When NbIrCo in P6<sub>3</sub>/mmc, hexagonal is calculated with DFT (PBEsol), the volume is 13.6 Å^3/atom.

When LaGaCO in R-3m, rhombohedral is calculated with DD-RSH-CAM, the calculated minimum direct band gap is 1.627 eV.

When HfZr<sub>2</sub>S<sub>3</sub>Se<sub>3</sub> in P3m1, trigonal is calculated with rVV10, the compression modulus is 37 GPa.

When NiCu in P-6m2, hexagonal is calculated with DFT (PBEsol), the ρλ perpendicular to the c-axis is 5.717 10⁻¹⁶ Ω m² and the product of resistivity and electron mean free path along the c direction is 10.35 10⁻¹⁶ Ω m².

We ran GFN1-xTB (tight binding) on InAl<sub>4</sub>P<sub>4</sub>As in R3m, rhombohedral (+2% uniaxial strain along [1-100], other dimensions held) and found that its ΔE vs. the undeformed cell is 3.133 meV per atom and its tension-positive uniaxial stress is 2.211 GPa.

When ZnCdSi2P3As in P1 is calculated with r²SCAN+D4 (remark: doubtful), the electron band mass is 0.43 m₀.

When Cs<sub>5</sub>AgBr<sub>4</sub> in I4/mmm, tetragonal is calculated with r²SCAN+D4, the hole effective mass (harmonic mean over directions) is 0.700 m₀.

When CdSn4Se5 in I4/m is calculated with DFT-LDA, the calculated band gap E<sub>g</sub> is 0.00 eV.